Task: estimate the r²SCAN with HSE06 band edges result for a substitutional bismuth impurity at the aluminum site in ordered In₀.₁₂₅Al₀.₈₇₅N (Cm, no. 8) (ordered-alloy cell, site 2a, N coordination number 4, mean distance to these N atoms 1.91 Å, with elemental reference states as the atomic chemical potentials) (remark: not checked against measurements).
Answer: defect formation energy at mid-gap 6.88 eV and equilibrium charge state for a mid-gap Fermi level 0.00 e

Q: What does rev-vdW-DF2 with HSE06 band edges give for a magnesium interstitial defect in rhombohedral AlF₃ (atoms exchanged with reservoirs of the pure elements) (remark: a lower state may be missing; an unsure finite-size correction; not checked against measurements)?
A: The defect formation energy at mid-gap is -1.78 eV and the equilibrium charge state for a mid-gap Fermi level is 2 e.

Q: What does rev-vdW-DF2 with HSE06 band edges give for Re on Si's site in α-Si3N4 (P31c) (on the 6c site with 4 N neighbours at a mean 1.74 Å, with the pure elements as reservoirs) (remark: not checked against measurements)?
A: The defect formation energy at mid-gap is 5.94 eV and the equilibrium charge state for a mid-gap Fermi level is 0.00 e.

Q: What does HSE06 give for a substitutional chromium impurity at the boron site in cubic BAs (atoms exchanged with reservoirs of the pure elements) (remark: a hybrid suits this metal reservoir poorly; not checked against measurements)?
A: The defect formation energy at mid-gap is 3.01 eV, the equilibrium charge state for a mid-gap Fermi level is 0.00 e, the formation energy E_f of the defect with charge +1 for a Fermi level at the top of the valence band is 2.60 eV, the formation energy E_f of the defect with charge 0 for a Fermi level at the top of the valence band is 3.01 eV and the formation energy E_f of the defect with charge -1 for a Fermi level at the top of the valence band is 4.32 eV.

Task: estimate the r²SCAN with HSE06 band edges result for La on Hf's site in monoclinic HfO2 (P21/c) (with the pure elements as reservoirs) (remark: not checked against measurements).
Answer: defect formation energy at mid-gap 2.35 eV and equilibrium charge state for a mid-gap Fermi level -1 e

Task: estimate the rev-vdW-DF2 with HSE06 band edges result for a substitutional silver impurity at the silicon site in sinoite (Si₂ON₂) (atoms exchanged with reservoirs of the pure elements) (remark: not converged with the cell's size; not checked against measurements).
Answer: defect formation energy at mid-gap 8.44 eV and equilibrium charge state for a mid-gap Fermi level -2 e

Task: estimate the r²SCAN with HSE06 band edges result for a substitutional bromine impurity at the oxygen site in bixbyite In₂O₃ (atoms exchanged with reservoirs of the pure elements) (remark: not converged with the cell's size; not checked against measurements).
Answer: defect formation energy at mid-gap 2.90 eV and equilibrium charge state for a mid-gap Fermi level 1 e

Q: What does rev-vdW-DF2 with HSE06 band edges give for interstitial Cu in hexagonal La2O3 (P-3m1) (with the pure elements as reservoirs) (remark: a lower state may be missing; not checked against measurements)?
A: The defect formation energy at mid-gap is 2.74 eV and the equilibrium charge state for a mid-gap Fermi level is 1 e.

Task: estimate the r²SCAN with HSE06 band edges result for a substitutional gadolinium impurity at the silicon site in 4H-SiC (at the 2a Wyckoff position, CN = 4 (C), d_avg = 1.88 Å, Δμi = 0 for all exchanged species, referenced to the pure elements) (remark: not converged with the cell's size; the guest's 4f shell is frozen; not checked against measurements).
Answer: defect formation energy at mid-gap 3.92 eV and equilibrium charge state for a mid-gap Fermi level -1 e

Q: What does HSE06 give for a substitutional bromine impurity at the nitrogen site in wurtzite GaN (atoms exchanged with reservoirs of the pure elements) (remark: not checked against measurements)?
A: The defect formation energy at mid-gap is 2.65 eV, the equilibrium charge state for a mid-gap Fermi level is 2 e and the formation energy E_f of the defect with charge +2 for a Fermi level at the top of the valence band is -0.56 eV.

Task: estimate the rev-vdW-DF2 with HSE06 band edges result for a substitutional zirconium impurity at the scandium site in cubic Sc₂O₃ (Ia3̄, no. 206) (at the 8a Wyckoff position, CN = 6 (O), d_avg = 2.12 Å, Δμi = 0 for all exchanged species, referenced to the pure elements) (remark: not checked against measurements).
Answer: defect formation energy at mid-gap -0.01 eV and equilibrium charge state for a mid-gap Fermi level 1 e

Q: What does HSE06 give for a substitutional erbium impurity at the zirconium site in ZrO₂ (P4₂/nmc, no. 137) (atoms exchanged with reservoirs of the pure elements) (remark: a hybrid suits this metal reservoir poorly; the guest's 4f shell is frozen; not checked against measurements)?
A: The defect formation energy at mid-gap is 0.80 eV, the equilibrium charge state for a mid-gap Fermi level is -1 e and the formation energy E_f of the defect with charge -1 for a Fermi level at the top of the valence band is 3.67 eV.

Q: What does r²SCAN with HSE06 band edges give for a substitutional ruthenium dopant in diamond-cubic Ge (Fd3̄m, no. 227) (atoms exchanged with reservoirs of the pure elements) (remark: an unsure finite-size correction; not checked against measurements)?
A: The defect formation energy at mid-gap is 1.18 eV and the equilibrium charge state for a mid-gap Fermi level is 0.00 e.

Q: What does rev-vdW-DF2 with HSE06 band edges give for a substitutional arsenic impurity at the tantalum site in anosovite-type Ta₃N₅ (8f site, CN = 6 (N), mean bond length 2.09 Å, with elemental-phase reservoirs) (remark: a lower state may be missing; not checked against measurements)?
A: The defect formation energy at mid-gap is 5.51 eV and the equilibrium charge state for a mid-gap Fermi level is 0.00 e.

Task: estimate the HSE06 result for a substitutional sulfur impurity at the selenium site in zinc-blende ZnSe (atoms exchanged with reservoirs of the pure elements) (remark: not checked against measurements).
Answer: defect formation energy at mid-gap -0.18 eV, equilibrium charge state for a mid-gap Fermi level 0.00 e and formation energy E_f of the defect with charge 0 for a Fermi level at the top of the valence band -0.18 eV

Task: estimate the rev-vdW-DF2 with HSE06 band edges result for a substitutional tungsten impurity at the calcium site in fluorite CaF₂ (atoms exchanged with reservoirs of the pure elements) (remark: not checked against measurements).
Answer: defect formation energy at mid-gap 7.25 eV and equilibrium charge state for a mid-gap Fermi level 2 e

Task: estimate the r²SCAN with HSE06 band edges result for a zinc interstitial defect in B-Ta₂O₅ (atoms exchanged with reservoirs of the pure elements) (remark: a lower state may be missing; not checked against measurements).
Answer: defect formation energy at mid-gap -1.64 eV and equilibrium charge state for a mid-gap Fermi level 2 e

Task: estimate the r²SCAN with HSE06 band edges result for a substitutional indium impurity at the aluminum site in cubic AlP (atoms exchanged with reservoirs of the pure elements) (remark: not checked against measurements).
Answer: defect formation energy at mid-gap 0.86 eV and equilibrium charge state for a mid-gap Fermi level 0.00 e

Q: What does HSE06 give for Cl on O's site in rhombohedral LaAlO3 (R-3c) (with the pure elements as reservoirs) (remark: not checked against measurements)?
A: The defect formation energy at mid-gap is 4.24 eV, the equilibrium charge state for a mid-gap Fermi level is 1 e and the formation energy E_f of the defect with charge +1 for a Fermi level at the top of the valence band is 1.53 eV.

Task: estimate the rev-vdW-DF2 with HSE06 band edges result for a substitutional magnesium impurity at the molybdenum site in 2H-MoSe₂ (atoms exchanged with reservoirs of the pure elements) (remark: not checked against measurements).
Answer: defect formation energy at mid-gap 2.54 eV and equilibrium charge state for a mid-gap Fermi level -1 e

Q: What does HSE06 give for a gold interstitial defect in ordered Ge₀.₂₅Si₀.₇₅ (P4̄m2, no. 115) (ordered compound, μi set to the pure elements) (remark: a lower state may be missing; not checked against measurements)?
A: The defect formation energy at mid-gap is 2.69 eV, the equilibrium charge state for a mid-gap Fermi level is 1 e, the formation energy E_f of the defect with charge +1 for a Fermi level at the top of the valence band is 2.22 eV, the formation energy E_f of the defect with charge 0 for a Fermi level at the top of the valence band is 2.99 eV and the formation energy E_f of the defect with charge -1 for a Fermi level at the top of the valence band is 3.81 eV.

Task: estimate the r²SCAN with HSE06 band edges result for a hydrogen interstitial defect in cubic GaAs (atoms exchanged with reservoirs of the pure elements) (remark: not checked against measurements).
Answer: defect formation energy at mid-gap 1.43 eV and equilibrium charge state for a mid-gap Fermi level 1 e

Q: What does r²SCAN with HSE06 band edges give for a substitutional silver impurity at the gallium site in alpha-Ga₂O₃ (atoms exchanged with reservoirs of the pure elements) (remark: not checked against measurements)?
A: The defect formation energy at mid-gap is 6.25 eV and the equilibrium charge state for a mid-gap Fermi level is 0.00 e.

Task: estimate the r²SCAN with HSE06 band edges result for a substitutional fluorine impurity at the phosphorus site in zinc-blende BP (F4̄3m, no. 216) (atoms exchanged with reservoirs of the pure elements) (remark: not checked against measurements).
Answer: defect formation energy at mid-gap 1.81 eV and equilibrium charge state for a mid-gap Fermi level 0.00 e